Calculated properties

hydroxylated α-cristobalite SiO₂(101) (single silanols, 4.9 OH/nm²), band of the Si-O stretch of O bonded to Hf and Si (mixed with the Hf-O stretch of O bonded to Hf and Si; the higher in wavenumber of 2 such; one mode per cell) at the reacting site after the step Hf-O-H* + SiMe3(NMe2) → Hf-O-SiMe3* + HNMe2 (earlier: HfCl4 binds at O-H and loses Cl as HCl, then H2O replaces the grafted group's Cl with OH, releasing HCl (three times)), 1.6 nm² cell by GGA-PBEsol (remark: another conformer than in r2SCAN+rVV10; the product may have lower forms) → ⟨d⟩ of the stretching bonds 1.621 Å
otherwise H-covered Si(110), band of the As-H stretch of AsH2 bonded to Ge (one mode per cell) at the reacting site after the step AsH3(g) → AsH2* + H* (at two bonded surface atoms (bare Ge and bare Ge)), 1.3 nm² cell by r2SCAN+rVV10 (remark: the product may have lower forms) → ⟨d⟩ of the stretching bonds 1.515 Å, Cartesian interatomic force constant along the bond 17.2 eV/Å²
OH-terminated amorphous InGaZnO₄ (6.9 OH nm⁻²), band of the Si-H stretch of SiH2 bonded to N and O (the higher in wavenumber of 2 such; one mode per cell) at the reacting site before the step O-H* + O-SiH2(NHtBu)* → (O)2SiH2* + tBuNH2 (earlier: SiH2(NHtBu)2 binds at O-H and loses NHtBu as tBuNH2), 1.2 nm² cell by rev-vdW-DF2 (remark: one small patch, and a learned potential made the glass) → ⟨d⟩ of the stretching bonds 1.487 Å
β-Si₃N₄(101̄0) functionalized with NH₂ at 4.5/nm² and NH at 4.5/nm², band of the symmetric C-H stretch of CH3 bonded to Si (3 modes per cell) at the reacting site after the step N-H* + SiMe3(NMe2) → N-SiMe3* + HNMe2, 1.3 nm² cell by GGA-PBEsol (remark: the product may have lower forms) → ⟨d⟩ of the stretching bonds 1.104 Å
clean (110) surface of molybdenum, band of the C-H stretch of CH3 bonded to Mo and Si (the highest in wavenumber of 3 such; 2 modes per cell) at the reacting site after the step SiHMe3 → SiMe3* + H*, 1.1 nm² cell by rev-vdW-DF2 (remark: the product may have lower forms) → ⟨d⟩ of the stretching bonds 1.103 Å